Simulation summary

r²SCAN+rVV10 gives the etch step (*O)SiF3 + HCl(g) → *OH + SiClF3(g) (HCl breaking the last Si-O back bond; once the site has reacted with 2 HF) on SiO2(101) (α-cristobalite, 4.9 F/nm²) (simulation box with 1.63 nm² in-plane area) a highest occupied level of the slab (after the step, with any gaseous product gone, relative to vacuum) of -9.11 eV, a lowest unoccupied level of the slab (after the step, with any gaseous product gone, relative to vacuum) of -2.33 eV and a change in the cell's outward dipole (after the step, with any gaseous product gone, from the surface before the step) of -0.04 e Å.